Relaxed structures from a DFT study of the reaction BCl2* → BCl* + Cl* (decomposition of an adsorbed fragment; the group's Cl moves to a surface Ge atom that is three or more bonds from its site, and its B atom bonds to a surface Ge atom that is bonded to its site) at neighbouring atoms of two dimers in one row (Ge-BCl2 and Ge-Cl) on otherwise clean Ge(001)-2×1

They can include metastable forms and reference structures, such as a clean host or a free molecule. Learned potentials proposed many of the starting structures, and made any amorphous part.

A slab (BCl3Ge112H32), relaxed in r2SCAN+rVV10 with the first 64 atoms held:
148
Lattice="16.001 0 0 0 16.001 0 0 0 25" pbc="T T F"
H 2 0.829 6
H 6 0.829 6
H 10.001 0.829 6
H 14.001 0.829 6
H 2 3.171 6
H 6 3.171 6
H 10.001 3.171 6
H 14.001 3.171 6
H 2 4.829 6
H 6 4.829 6
H 10.001 4.829 6
H 14.001 4.829 6
H 2 7.171 6
H 6 7.171 6
H 10.001 7.171 6
H 14.001 7.171 6
H 2 8.83 6
H 6 8.83 6
H 10.001 8.83 6
H 14.001 8.83 6
H 2 11.172 6
H 6 11.172 6
H 10.001 11.172 6
H 14.001 11.172 6
H 2 12.83 6
H 6 12.83 6
H 10.001 12.83 6
H 14.001 12.83 6
H 2 15.172 6
H 6 15.172 6
H 10.001 15.172 6
H 14.001 15.172 6
Ge 2 2 7
Ge 6 2 7
Ge 10.001 2 7
Ge 14.001 2 7
Ge 2 6 7
Ge 6 6 7
Ge 10.001 6 7
Ge 14.001 6 7
Ge 2 10.001 7
Ge 6 10.001 7
Ge 10.001 10.001 7
Ge 14.001 10.001 7
Ge 2 14.001 7
Ge 6 14.001 7
Ge 10.001 14.001 7
Ge 14.001 14.001 7
Ge 0 2 8.414
Ge 4 2 8.414
Ge 8.001 2 8.414
Ge 12.001 2 8.414
Ge 0 6 8.414
Ge 4 6 8.414
Ge 8.001 6 8.414
Ge 12.001 6 8.414
Ge 0 10.001 8.414
Ge 4 10.001 8.414
Ge 8.001 10.001 8.414
Ge 12.001 10.001 8.414
Ge 0 14.001 8.414
Ge 4 14.001 8.414
Ge 8.001 14.001 8.414
Ge 12.001 14.001 8.414
Ge 4.015 -0.001 9.828
Ge 7.941 0 9.831
Ge 12.009 0.003 9.828
Ge 15.934 0 9.826
Ge 4.054 3.997 9.817
Ge 7.983 4.002 9.823
Ge 12.063 4 9.823
Ge 15.986 3.999 9.822
Ge 4.009 8 9.821
Ge 7.944 8.002 9.82
Ge 12.028 7.998 9.817
Ge 15.941 8.001 9.824
Ge 4.061 12.003 9.82
Ge 7.991 11.999 9.83
Ge 12.064 12.001 9.825
Ge 15.991 12.002 9.825
Ge 2.027 3.998 11.143
Ge 10.029 3.994 11.143
Ge 1.969 8.003 11.149
Ge 9.987 8.013 11.127
Ge 2.035 12.004 11.147
Ge 1.965 15.997 11.145
Ge 10.041 12.02 11.154
Ge 9.971 15.993 11.16
Ge 6.018 3.983 11.316
Ge 14.031 3.993 11.328
Ge 5.97 8.006 11.315
Ge 13.975 8.005 11.331
Ge 6.023 12.016 11.323
Ge 14.033 12.01 11.327
Ge 5.972 15.988 11.336
Ge 13.966 15.997 11.332
Ge 1.996 1.999 12.531
Ge 10.001 2.007 12.545
Ge 1.997 5.998 12.532
Ge 10 6.014 12.507
Ge 2.003 10.003 12.539
Ge 9.995 9.993 12.514
Ge 1.998 14.001 12.544
Ge 9.968 14.008 12.559
Ge 5.953 5.993 12.749
Ge 5.99 1.993 12.79
Ge 13.995 1.996 12.796
Ge 14.014 5.995 12.78
Ge 5.971 10.008 12.765
Ge 14.006 10.01 12.787
Ge 6.015 13.998 12.815
Ge 13.977 14.002 12.801
Ge 8.048 6.004 14.046
Ge 8.081 10.042 14.027
Ge 8.07 1.829 14.136
Ge 0.085 1.866 14.129
Ge 3.904 2.124 14.127
Ge 11.908 2.113 14.143
Ge 11.917 5.848 14.1
Ge 3.902 5.868 14.13
Ge 0.09 6.128 14.132
Ge 0.089 9.878 14.13
Ge 3.913 10.141 14.138
Ge 11.915 10.203 14.115
Ge 3.917 13.864 14.136
Ge 11.89 13.853 14.144
Ge 0.073 14.128 14.129
Ge 8.106 14.074 14.145
Ge 8.997 3.935 14.936
Ge 0.986 3.995 14.915
Ge 3.026 8.007 14.914
Ge 11.188 8.026 14.892
Ge 0.989 12.006 14.919
Ge 3.01 15.991 14.915
Ge 10.984 15.983 14.914
Ge 8.72 8.021 15.269
Ge 8.836 12.009 15.296
Ge 3.379 3.995 15.746
Ge 11.392 4.002 15.748
Ge 0.633 8.003 15.742
Ge 0.619 15.996 15.742
Ge 8.603 15.964 15.742
Ge 3.381 12.005 15.763
Ge 11.371 12.006 15.802
B 8.071 8.079 17.211
Cl 7.797 11.843 17.244
Cl 6.358 7.9 17.51
Cl 9.176 8.288 18.537

A slab (BCl3Ge112H34), relaxed in r2SCAN+rVV10 with the first 64 atoms held:
150
Lattice="16.001 0 0 0 16.001 0 0 0 25" pbc="T T F"
H 2 0.829 6
H 6 0.829 6
H 10.001 0.829 6
H 14.001 0.829 6
H 2 3.171 6
H 6 3.171 6
H 10.001 3.171 6
H 14.001 3.171 6
H 2 4.829 6
H 6 4.829 6
H 10.001 4.829 6
H 14.001 4.829 6
H 2 7.171 6
H 6 7.171 6
H 10.001 7.171 6
H 14.001 7.171 6
H 2 8.83 6
H 6 8.83 6
H 10.001 8.83 6
H 14.001 8.83 6
H 2 11.172 6
H 6 11.172 6
H 10.001 11.172 6
H 14.001 11.172 6
H 2 12.83 6
H 6 12.83 6
H 10.001 12.83 6
H 14.001 12.83 6
H 2 15.172 6
H 6 15.172 6
H 10.001 15.172 6
H 14.001 15.172 6
Ge 2 2 7
Ge 6 2 7
Ge 10.001 2 7
Ge 14.001 2 7
Ge 2 6 7
Ge 6 6 7
Ge 10.001 6 7
Ge 14.001 6 7
Ge 2 10.001 7
Ge 6 10.001 7
Ge 10.001 10.001 7
Ge 14.001 10.001 7
Ge 2 14.001 7
Ge 6 14.001 7
Ge 10.001 14.001 7
Ge 14.001 14.001 7
Ge 0 2 8.414
Ge 4 2 8.414
Ge 8.001 2 8.414
Ge 12.001 2 8.414
Ge 0 6 8.414
Ge 4 6 8.414
Ge 8.001 6 8.414
Ge 12.001 6 8.414
Ge 0 10.001 8.414
Ge 4 10.001 8.414
Ge 8.001 10.001 8.414
Ge 12.001 10.001 8.414
Ge 0 14.001 8.414
Ge 4 14.001 8.414
Ge 8.001 14.001 8.414
Ge 12.001 14.001 8.414
Ge 4.018 0 9.827
Ge 7.941 0.001 9.827
Ge 12.015 0.003 9.823
Ge 15.944 0.002 9.82
Ge 4.055 3.997 9.817
Ge 7.997 4 9.832
Ge 12.049 4.002 9.835
Ge 15.986 3.999 9.823
Ge 4.011 7.999 9.821
Ge 7.943 8.001 9.819
Ge 12.03 7.999 9.816
Ge 15.945 7.998 9.818
Ge 4.054 12.005 9.818
Ge 7.987 12 9.827
Ge 12.039 11.998 9.832
Ge 15.991 12.004 9.821
Ge 1.971 -0.001 11.145
Ge 2.029 4.001 11.145
Ge 1.969 8.001 11.146
Ge 9.985 7.998 11.121
Ge 2.03 12.002 11.149
Ge 10.028 4.028 11.192
Ge 10.013 11.972 11.18
Ge 9.975 15.996 11.15
Ge 13.977 0.011 11.32
Ge 6.023 3.985 11.31
Ge 14.028 3.998 11.324
Ge 5.97 8 11.315
Ge 13.986 7.989 11.322
Ge 6.018 12.018 11.314
Ge 14.024 12.007 11.308
Ge 5.974 15.999 11.335
Ge 2.001 2 12.531
Ge 1.999 6 12.537
Ge 10 9.946 12.544
Ge 1.998 10 12.538
Ge 2 14.003 12.54
Ge 9.965 13.998 12.529
Ge 9.998 1.996 12.556
Ge 10.037 6.054 12.561
Ge 5.997 2.001 12.796
Ge 14.008 2.002 12.795
Ge 5.97 5.982 12.751
Ge 14.002 5.984 12.786
Ge 5.967 10.013 12.751
Ge 14.031 10.011 12.752
Ge 6.005 14.006 12.8
Ge 14.028 14.01 12.765
Ge 8.061 9.964 14.037
Ge 11.937 9.959 14.04
Ge 0.094 1.871 14.131
Ge 3.909 2.129 14.129
Ge 11.924 2.154 14.148
Ge 3.912 5.869 14.129
Ge 11.916 5.935 14.12
Ge 8.065 6.033 14.053
Ge 0.083 6.132 14.127
Ge 0.086 9.871 14.13
Ge 3.912 10.135 14.129
Ge 3.916 13.868 14.132
Ge 11.923 14.015 14.067
Ge 0.089 14.132 14.136
Ge 8.103 14.129 14.126
Ge 8.078 1.852 14.154
Ge 0.988 4.005 14.915
Ge 9.031 3.958 14.938
Ge 3.02 8.003 14.913
Ge 0.985 12 14.919
Ge 3.014 15.997 14.917
Ge 10.958 0.068 14.964
Ge 8.692 12.013 15.238
Ge 11.221 11.977 15.253
Ge 8.233 8.013 15.502
Ge 11.821 7.991 15.478
Ge 3.379 4 15.746
Ge 11.416 4.048 15.724
Ge 0.621 8 15.745
Ge 0.622 0.003 15.751
Ge 3.38 12.002 15.753
Ge 8.567 15.98 15.781
H 7.021 7.978 16.446
H 13.032 8 16.426
B 10.036 7.921 16.483
Cl 8.015 11.899 17.311
Cl 11.96 11.946 17.306
Cl 10.026 7.639 18.201

A slab (BCl3Ge112H32), relaxed in r2SCAN+rVV10 with the first 64 atoms held:
148
Lattice="16.001 0 0 0 16.001 0 0 0 25" pbc="T T F"
H 2 0.829 6
H 6 0.829 6
H 10.001 0.829 6
H 14.001 0.829 6
H 2 3.171 6
H 6 3.171 6
H 10.001 3.171 6
H 14.001 3.171 6
H 2 4.829 6
H 6 4.829 6
H 10.001 4.829 6
H 14.001 4.829 6
H 2 7.171 6
H 6 7.171 6
H 10.001 7.171 6
H 14.001 7.171 6
H 2 8.83 6
H 6 8.83 6
H 10.001 8.83 6
H 14.001 8.83 6
H 2 11.172 6
H 6 11.172 6
H 10.001 11.172 6
H 14.001 11.172 6
H 2 12.83 6
H 6 12.83 6
H 10.001 12.83 6
H 14.001 12.83 6
H 2 15.172 6
H 6 15.172 6
H 10.001 15.172 6
H 14.001 15.172 6
Ge 2 2 7
Ge 6 2 7
Ge 10.001 2 7
Ge 14.001 2 7
Ge 2 6 7
Ge 6 6 7
Ge 10.001 6 7
Ge 14.001 6 7
Ge 2 10.001 7
Ge 6 10.001 7
Ge 10.001 10.001 7
Ge 14.001 10.001 7
Ge 2 14.001 7
Ge 6 14.001 7
Ge 10.001 14.001 7
Ge 14.001 14.001 7
Ge 0 2 8.414
Ge 4 2 8.414
Ge 8.001 2 8.414
Ge 12.001 2 8.414
Ge 0 6 8.414
Ge 4 6 8.414
Ge 8.001 6 8.414
Ge 12.001 6 8.414
Ge 0 10.001 8.414
Ge 4 10.001 8.414
Ge 8.001 10.001 8.414
Ge 12.001 10.001 8.414
Ge 0 14.001 8.414
Ge 4 14.001 8.414
Ge 8.001 14.001 8.414
Ge 12.001 14.001 8.414
Ge 4.019 0 9.826
Ge 7.943 0 9.825
Ge 12.015 0.002 9.82
Ge 15.948 0.001 9.818
Ge 4.058 3.998 9.82
Ge 7.993 3.999 9.826
Ge 12.052 4.001 9.83
Ge 15.985 4 9.825
Ge 4.014 8 9.826
Ge 7.951 8 9.826
Ge 12.02 7.997 9.824
Ge 15.941 7.998 9.824
Ge 4.06 12.001 9.824
Ge 7.975 12.004 9.814
Ge 12.051 12.003 9.818
Ge 15.987 12 9.827
Ge 1.973 -0.001 11.145
Ge 2.03 4 11.145
Ge 1.969 8.001 11.148
Ge 10.014 11.999 11.126
Ge 9.977 15.998 11.145
Ge 10.025 4.024 11.172
Ge 9.984 7.992 11.154
Ge 2.031 12 11.15
Ge 13.98 0.006 11.312
Ge 6.028 3.987 11.316
Ge 14.024 3.997 11.329
Ge 5.978 7.999 11.323
Ge 13.976 7.985 11.331
Ge 6.026 12.006 11.329
Ge 14.018 11.994 11.321
Ge 5.976 15.999 11.333
Ge 2.003 1.999 12.532
Ge 9.996 1.999 12.536
Ge 1.998 5.999 12.537
Ge 2 10 12.542
Ge 10 10.001 12.497
Ge 2.002 14.002 12.539
Ge 9.965 13.996 12.513
Ge 10.029 6.024 12.583
Ge 6.004 1.999 12.797
Ge 14.01 1.994 12.786
Ge 5.978 5.986 12.766
Ge 13.996 5.984 12.803
Ge 5.992 9.997 12.783
Ge 14.011 9.995 12.781
Ge 6.007 14.006 12.799
Ge 14.028 14.007 12.762
Ge 0.093 1.867 14.128
Ge 8.091 1.86 14.145
Ge 3.913 2.129 14.129
Ge 11.923 2.149 14.121
Ge 3.91 5.868 14.131
Ge 8.061 6.034 14.11
Ge 0.085 6.127 14.13
Ge 0.085 9.868 14.137
Ge 8.12 9.976 14.057
Ge 11.883 9.985 14.053
Ge 3.915 10.133 14.138
Ge 3.918 13.869 14.132
Ge 11.921 14.015 14.054
Ge 0.09 14.129 14.135
Ge 8.107 14.135 14.115
Ge 11.908 5.907 14.16
Ge 10.953 0.068 14.942
Ge 0.99 3.999 14.916
Ge 3.015 8.001 14.918
Ge 0.985 11.997 14.921
Ge 3.014 15.998 14.915
Ge 9.042 3.958 14.959
Ge 8.694 12.038 15.258
Ge 11.213 12.006 15.278
Ge 11.604 8.002 15.43
Ge 8.436 8.026 15.488
Ge 0.622 0 15.749
Ge 3.38 3.997 15.747
Ge 11.43 4.002 15.744
Ge 0.619 7.994 15.751
Ge 3.38 12.004 15.755
Ge 8.571 15.986 15.769
B 10.046 7.585 16.616
Cl 7.983 11.963 17.319
Cl 11.985 12.005 17.316
Cl 10.033 6.444 17.924

A slab (BCl3Ge112H32), relaxed in r2SCAN+rVV10 with the first 64 atoms held:
148
Lattice="16.001 0 0 0 16.001 0 0 0 25" pbc="T T F"
H 2 0.829 6
H 6 0.829 6
H 10.001 0.829 6
H 14.001 0.829 6
H 2 3.171 6
H 6 3.171 6
H 10.001 3.171 6
H 14.001 3.171 6
H 2 4.829 6
H 6 4.829 6
H 10.001 4.829 6
H 14.001 4.829 6
H 2 7.171 6
H 6 7.171 6
H 10.001 7.171 6
H 14.001 7.171 6
H 2 8.83 6
H 6 8.83 6
H 10.001 8.83 6
H 14.001 8.83 6
H 2 11.172 6
H 6 11.172 6
H 10.001 11.172 6
H 14.001 11.172 6
H 2 12.83 6
H 6 12.83 6
H 10.001 12.83 6
H 14.001 12.83 6
H 2 15.172 6
H 6 15.172 6
H 10.001 15.172 6
H 14.001 15.172 6
Ge 2 2 7
Ge 6 2 7
Ge 10.001 2 7
Ge 14.001 2 7
Ge 2 6 7
Ge 6 6 7
Ge 10.001 6 7
Ge 14.001 6 7
Ge 2 10.001 7
Ge 6 10.001 7
Ge 10.001 10.001 7
Ge 14.001 10.001 7
Ge 2 14.001 7
Ge 6 14.001 7
Ge 10.001 14.001 7
Ge 14.001 14.001 7
Ge 0 2 8.414
Ge 4 2 8.414
Ge 8.001 2 8.414
Ge 12.001 2 8.414
Ge 0 6 8.414
Ge 4 6 8.414
Ge 8.001 6 8.414
Ge 12.001 6 8.414
Ge 0 10.001 8.414
Ge 4 10.001 8.414
Ge 8.001 10.001 8.414
Ge 12.001 10.001 8.414
Ge 0 14.001 8.414
Ge 4 14.001 8.414
Ge 8.001 14.001 8.414
Ge 12.001 14.001 8.414
Ge 4.022 0 9.833
Ge 7.949 0 9.837
Ge 12.017 0 9.826
Ge 15.937 0 9.827
Ge 4.052 3.995 9.813
Ge 7.983 4.009 9.834
Ge 12.051 4.008 9.837
Ge 15.992 3.996 9.817
Ge 4.009 8 9.816
Ge 7.945 8.001 9.823
Ge 12.034 8 9.815
Ge 15.95 8 9.816
Ge 4.052 12.006 9.813
Ge 7.984 11.994 9.833
Ge 12.051 11.993 9.837
Ge 15.992 12.005 9.817
Ge 1.968 0 11.146
Ge 2.03 3.995 11.145
Ge 1.973 8.001 11.146
Ge 9.995 8.002 11.133
Ge 2.03 12.009 11.145
Ge 9.989 0.001 11.156
Ge 10.02 3.979 11.185
Ge 10.02 12.026 11.183
Ge 5.979 0 11.345
Ge 13.969 -0.001 11.331
Ge 6.01 3.966 11.312
Ge 14.035 3.97 11.312
Ge 5.968 8.001 11.309
Ge 13.985 8 11.317
Ge 6.01 12.035 11.31
Ge 14.035 12.029 11.312
Ge 1.996 1.999 12.54
Ge 1.998 5.998 12.53
Ge 1.998 10.005 12.528
Ge 10.009 9.954 12.546
Ge 1.996 14.004 12.543
Ge 9.966 1.983 12.564
Ge 10.001 6.055 12.555
Ge 9.968 14.021 12.565
Ge 5.942 5.98 12.728
Ge 14.032 5.976 12.74
Ge 5.943 10.021 12.728
Ge 14.034 10.023 12.74
Ge 6.016 1.993 12.818
Ge 13.972 1.99 12.802
Ge 6.017 14.007 12.816
Ge 13.972 14.008 12.801
Ge 8.026 5.898 14.033
Ge 8.032 10.09 14.026
Ge 0.07 1.862 14.125
Ge 3.913 2.126 14.13
Ge 11.883 2.123 14.145
Ge 11.955 5.787 14.073
Ge 3.904 5.856 14.132
Ge 0.086 6.114 14.116
Ge 0.087 9.883 14.116
Ge 3.904 10.143 14.132
Ge 11.955 10.205 14.07
Ge 3.916 13.871 14.133
Ge 11.886 13.871 14.149
Ge 0.069 14.133 14.126
Ge 8.106 1.885 14.153
Ge 8.106 14.106 14.152
Ge 0.983 3.983 14.911
Ge 3.015 7.999 14.896
Ge 0.983 12.012 14.913
Ge 3.008 15.999 14.917
Ge 10.959 15.996 14.917
Ge 11.598 7.996 15.016
Ge 8.39 7.996 15.209
Ge 8.855 3.945 15.297
Ge 8.855 12.043 15.293
Ge 0.615 7.998 15.722
Ge 0.614 15.998 15.741
Ge 8.585 15.996 15.75
Ge 3.376 3.989 15.756
Ge 11.394 3.998 15.764
Ge 3.376 12.009 15.757
Ge 11.394 11.992 15.764
B 10.044 8.033 16.36
Cl 7.865 4.103 17.262
Cl 7.862 11.885 17.257
Cl 10.235 8.121 18.067

A slab (BCl3Ge112H32), relaxed in r2SCAN+rVV10 with the first 64 atoms held:
148
Lattice="16.001 0 0 0 16.001 0 0 0 25" pbc="T T F"
H 2 0.829 6
H 6 0.829 6
H 10.001 0.829 6
H 14.001 0.829 6
H 2 3.171 6
H 6 3.171 6
H 10.001 3.171 6
H 14.001 3.171 6
H 2 4.829 6
H 6 4.829 6
H 10.001 4.829 6
H 14.001 4.829 6
H 2 7.171 6
H 6 7.171 6
H 10.001 7.171 6
H 14.001 7.171 6
H 2 8.83 6
H 6 8.83 6
H 10.001 8.83 6
H 14.001 8.83 6
H 2 11.172 6
H 6 11.172 6
H 10.001 11.172 6
H 14.001 11.172 6
H 2 12.83 6
H 6 12.83 6
H 10.001 12.83 6
H 14.001 12.83 6
H 2 15.172 6
H 6 15.172 6
H 10.001 15.172 6
H 14.001 15.172 6
Ge 2 2 7
Ge 6 2 7
Ge 10.001 2 7
Ge 14.001 2 7
Ge 2 6 7
Ge 6 6 7
Ge 10.001 6 7
Ge 14.001 6 7
Ge 2 10.001 7
Ge 6 10.001 7
Ge 10.001 10.001 7
Ge 14.001 10.001 7
Ge 2 14.001 7
Ge 6 14.001 7
Ge 10.001 14.001 7
Ge 14.001 14.001 7
Ge 0 2 8.414
Ge 4 2 8.414
Ge 8.001 2 8.414
Ge 12.001 2 8.414
Ge 0 6 8.414
Ge 4 6 8.414
Ge 8.001 6 8.414
Ge 12.001 6 8.414
Ge 0 10.001 8.414
Ge 4 10.001 8.414
Ge 8.001 10.001 8.414
Ge 12.001 10.001 8.414
Ge 0 14.001 8.414
Ge 4 14.001 8.414
Ge 8.001 14.001 8.414
Ge 12.001 14.001 8.414
Ge 4.024 0.009 9.837
Ge 7.946 0.007 9.832
Ge 12.015 0.011 9.832
Ge 15.941 0.002 9.822
Ge 4.032 3.996 9.8
Ge 7.972 3.982 9.832
Ge 12.062 3.971 9.836
Ge 15.991 4 9.809
Ge 4.008 8.009 9.818
Ge 7.964 8.001 9.832
Ge 12.043 8.01 9.808
Ge 15.947 8.006 9.819
Ge 4.057 11.996 9.826
Ge 7.977 11.999 9.825
Ge 12.039 11.993 9.84
Ge 15.982 12 9.826
Ge 2.02 4.004 11.143
Ge 1.97 8.003 11.148
Ge 10.02 8.019 11.129
Ge 2.027 11.997 11.147
Ge 1.971 15.998 11.147
Ge 10.016 3.958 11.168
Ge 9.995 11.93 11.167
Ge 9.973 15.99 11.169
Ge 13.975 0.005 11.33
Ge 5.984 4.016 11.286
Ge 14.048 4.02 11.311
Ge 5.971 8.034 11.303
Ge 13.988 8.027 11.319
Ge 6.024 11.992 11.334
Ge 14.023 11.994 11.327
Ge 5.994 0.028 11.356
Ge 10.147 5.989 12.447
Ge 1.989 2.002 12.526
Ge 2.015 6 12.533
Ge 1.994 10 12.545
Ge 1.998 13.998 12.538
Ge 10.002 13.967 12.497
Ge 9.988 9.959 12.599
Ge 9.944 1.903 12.716
Ge 5.949 6.021 12.704
Ge 14.029 2.027 12.767
Ge 5.959 2.068 12.813
Ge 14.032 6.022 12.755
Ge 6.006 9.997 12.825
Ge 13.97 10.013 12.808
Ge 5.971 14.007 12.776
Ge 14 14 12.777
Ge 8.147 6.081 13.762
Ge 8.086 14.005 14.046
Ge 0.089 1.882 14.125
Ge 3.875 2.161 14.144
Ge 11.99 2.302 14.15
Ge 3.919 5.885 14.13
Ge 11.961 5.925 14.07
Ge 0.092 6.147 14.115
Ge 0.07 9.872 14.13
Ge 3.91 10.144 14.139
Ge 11.88 10.173 14.144
Ge 3.905 13.874 14.139
Ge 11.899 13.851 14.086
Ge 0.079 14.125 14.123
Ge 8.095 9.961 14.193
Ge 7.951 2.401 14.322
Ge 3.008 0.01 14.909
Ge 11.296 0.097 14.866
Ge 8.82 0.19 14.929
Ge 0.975 4.019 14.905
Ge 3.013 8.015 14.917
Ge 0.979 11.997 14.917
Ge 11.333 8.01 15.188
Ge 8.841 7.884 15.432
Ge 8.914 12.031 15.365
Ge 8.976 4.371 15.499
Ge 0.616 0.001 15.731
Ge 0.617 8.004 15.749
Ge 3.359 4.031 15.759
Ge 11.519 4.153 15.766
Ge 3.373 12.008 15.762
Ge 11.461 12.041 15.815
B 7.949 6.1 16.042
Cl 6.28 6.092 16.643
Cl 12.116 7.907 17.24
Cl 7.869 12.122 17.3

A slab (BCl3Ge112H32), relaxed in r2SCAN+rVV10 with the first 64 atoms held:
148
Lattice="16.001 0 0 0 16.001 0 0 0 25" pbc="T T F"
H 2 0.829 6
H 6 0.829 6
H 10.001 0.829 6
H 14.001 0.829 6
H 2 3.171 6
H 6 3.171 6
H 10.001 3.171 6
H 14.001 3.171 6
H 2 4.829 6
H 6 4.829 6
H 10.001 4.829 6
H 14.001 4.829 6
H 2 7.171 6
H 6 7.171 6
H 10.001 7.171 6
H 14.001 7.171 6
H 2 8.83 6
H 6 8.83 6
H 10.001 8.83 6
H 14.001 8.83 6
H 2 11.172 6
H 6 11.172 6
H 10.001 11.172 6
H 14.001 11.172 6
H 2 12.83 6
H 6 12.83 6
H 10.001 12.83 6
H 14.001 12.83 6
H 2 15.172 6
H 6 15.172 6
H 10.001 15.172 6
H 14.001 15.172 6
Ge 2 2 7
Ge 6 2 7
Ge 10.001 2 7
Ge 14.001 2 7
Ge 2 6 7
Ge 6 6 7
Ge 10.001 6 7
Ge 14.001 6 7
Ge 2 10.001 7
Ge 6 10.001 7
Ge 10.001 10.001 7
Ge 14.001 10.001 7
Ge 2 14.001 7
Ge 6 14.001 7
Ge 10.001 14.001 7
Ge 14.001 14.001 7
Ge 0 2 8.414
Ge 4 2 8.414
Ge 8.001 2 8.414
Ge 12.001 2 8.414
Ge 0 6 8.414
Ge 4 6 8.414
Ge 8.001 6 8.414
Ge 12.001 6 8.414
Ge 0 10.001 8.414
Ge 4 10.001 8.414
Ge 8.001 10.001 8.414
Ge 12.001 10.001 8.414
Ge 0 14.001 8.414
Ge 4 14.001 8.414
Ge 8.001 14.001 8.414
Ge 12.001 14.001 8.414
Ge 4.028 0.001 9.836
Ge 7.948 0 9.838
Ge 12.014 0.001 9.828
Ge 4.053 3.994 9.812
Ge 7.975 4.009 9.835
Ge 12.043 4.011 9.836
Ge 15.994 3.996 9.816
Ge 4.014 7.998 9.818
Ge 7.945 8.001 9.824
Ge 12.033 7.999 9.817
Ge 15.954 8.002 9.813
Ge 4.048 12.007 9.81
Ge 7.983 11.994 9.834
Ge 12.052 11.993 9.836
Ge 15.988 12.005 9.819
Ge 15.942 15.999 9.823
Ge 1.971 -0.001 11.144
Ge 2.032 3.994 11.146
Ge 1.976 8.001 11.144
Ge 9.991 8.004 11.135
Ge 2.028 12.008 11.144
Ge 9.985 0.004 11.16
Ge 10.011 3.982 11.183
Ge 10.022 12.023 11.18
Ge 6.005 3.962 11.319
Ge 14.032 3.974 11.302
Ge 5.973 7.991 11.317
Ge 13.991 8.008 11.311
Ge 6.005 12.037 11.305
Ge 14.032 12.023 11.319
Ge 13.973 15.991 11.324
Ge 5.985 0.008 11.355
Ge 2.002 1.996 12.539
Ge 1.996 5.999 12.529
Ge 1.998 10.003 12.528
Ge 10.01 9.957 12.547
Ge 1.996 14.003 12.542
Ge 9.952 1.992 12.563
Ge 9.982 6.059 12.559
Ge 9.963 14.02 12.564
Ge 5.965 5.973 12.745
Ge 14.055 5.98 12.724
Ge 5.941 10.023 12.717
Ge 6.05 1.996 12.838
Ge 14.003 1.988 12.78
Ge 14.025 10.019 12.753
Ge 6.015 14.006 12.814
Ge 13.972 14.006 12.806
Ge 11.967 5.896 14.029
Ge 8.026 10.096 14.016
Ge 0.082 1.86 14.13
Ge 11.908 2.007 14.106
Ge 3.926 2.125 14.122
Ge 8.031 5.778 14.087
Ge 3.909 5.856 14.122
Ge 0.093 6.117 14.124
Ge 0.088 9.88 14.116
Ge 3.905 10.144 14.128
Ge 11.948 10.185 14.086
Ge 3.915 13.873 14.131
Ge 0.071 14.133 14.127
Ge 8.137 2.01 14.199
Ge 11.883 13.843 14.151
Ge 8.104 14.095 14.154
Ge 3.013 0.002 14.915
Ge 0.984 3.984 14.917
Ge 3.023 7.999 14.893
Ge 0.985 12.011 14.912
Ge 10.919 15.942 14.939
Ge 8.38 7.965 15.116
Ge 11.604 8.017 15.138
Ge 11.062 3.984 15.325
Ge 8.862 12.036 15.299
Ge 8.55 0.021 15.713
Ge 3.379 3.989 15.743
Ge 0.622 8.002 15.727
Ge 0.619 15.995 15.746
Ge 8.526 3.962 15.755
Ge 3.377 12.009 15.754
Ge 11.4 11.978 15.778
B 9.986 8.024 16.367
Cl 12.114 4.09 17.259
Cl 7.851 11.877 17.253
Cl 9.964 8.104 18.086
